{"formula": "clean Rh(111)", "case": "ordered monolayer of the amine C4H11N (R-NH2 → RNH2*, R = butyl)", "xc": "rev-vdW-DF2", "remark": "this kind of calculation missed its lab check", "optimal packing density among 4.02, 4.6 and 5.36 (lowest energy per molecule) [molecules/nm²]": 4.02}